Simulation summary

At the r²SCAN + T-matrix and Boltzmann transport level, C-site In (In_C) in 3C-SiC in F-43m (charge state +1, 2 unpaired electrons, free-carrier scattering neglected, defect concentration 1 × 10²⁰ cm⁻³) (remark: this method missed its lab check on dopants that give free carriers; the defect's scattering is probably a little low; leaves out scattering by the defect's spin or reorientation; rough, as its electronic state depends on the k-points) shows a mean phonon-defect scattering rate at 2 THz (force-constant perturbation only) of 1.2 ns⁻¹, a mean phonon-defect scattering rate at 3 THz (force-constant perturbation only) of 9.4 ns⁻¹, a mean phonon-defect scattering rate at 4 THz (force-constant perturbation only) of 65 ns⁻¹, a mean phonon-defect scattering rate at 6 THz (force-constant perturbation only) of 330 ns⁻¹, a mean phonon-defect scattering rate at 8 THz (force-constant perturbation only) of 240 ns⁻¹ and a mean phonon-defect scattering rate at 12 THz (force-constant perturbation only) of 140 ns⁻¹.